| compound | symmetry | case | theory | remark | result |
|---|---|---|---|---|---|
| cubic zinc(II) sulfide | - | vacancy-Cl pair (VZn–ClS), energetically preferred configuration in each charge state | HSE06 | not checked against measurements | isotropic principal value of the elastic dipole (positive if it expands the crystal) (charge -1, Fermi level at the valence band top) -1.8 eV |
| indium(III) phosphide | - | Tc at the In position (TcIn), energetically preferred configuration in each charge state | DD-r2SCAN | - | isotropic principal value of the elastic dipole (positive if it expands the crystal) (charge +1, Fermi level at the valence band top) -5.4 eV |
| cubic boron monoarsenide | F$\bar{4}$3m | Ge at the B position (GeB), energetically preferred configuration in each charge state | DD-r2SCAN | not checked against measurements | isotropic principal value of the elastic dipole (positive if it expands the crystal) (charge +1, Fermi level at the valence band top) 14.6 eV |